DFT results

| Crystal | Space group | Theory | Result |
|---|---|---|---|
| LiCm2RuO6 | #14 | r2SCAN meta-GGA | net magnetic moment 11 μB per formula unit; magnetization 1.09 T |
| CmI2Cl | #12 | r2SCAN+rVV10 | net magnetic moment 0.00 μB per formula unit |
| Al2PuCmO6 | #8 | r2SCAN meta-GGA | net magnetic moment 2 μB per formula unit; magnetization 0.22 T |
| LaFe4Cm3O12 | #6 | r2SCAN+U | net magnetic moment 7 μB per formula unit; magnetization 0.34 T |
| TlRa2Cu2CmO7 | #25 | r2SCAN meta-GGA | net magnetic moment 0.00 μB per formula unit |
| Rb3Cm(PO4)2 | #164 | r2SCAN meta-GGA | net magnetic moment 0.00 μB per formula unit |
| Tl3CmBr6 | #14 | r2SCAN+rVV10 | net magnetic moment 7 μB per formula unit; magnetization 0.23 T |
| CmTiO4 | #13 | r2SCAN meta-GGA | net magnetic moment 6 μB per formula unit; magnetization 0.97 T; spin polarization P at the Fermi energy 100 % |
| Cm2Rh3Cu | #166 | r2SCAN meta-GGA | net magnetic moment 0.00 μB per formula unit |
| Cs2NaCmAt6 | #225 | r2SCAN+rVV10 | net magnetic moment 0.00 μB per formula unit |
| NaCmPo2 | R-3m | r2SCAN+rVV10 | net magnetic moment 0.00 μB per formula unit |
| Cm3Re2O10 | #12 | r2SCAN meta-GGA | net magnetic moment 0.00 μB per formula unit |
| RbCmTe4 | #125 | r2SCAN+rVV10 | net magnetic moment 0.00 μB per formula unit |
| CmWN3 | #40 | r2SCAN meta-GGA | net magnetic moment 0.00 μB per formula unit |
| Mn2Cm2O7 | #227 | r2SCAN+U | net magnetic moment 20 μB per formula unit; magnetization 1.79 T |
| Ra3Fe2CmO9 | #164 | r2SCAN+U | net magnetic moment 0.00 μB per formula unit |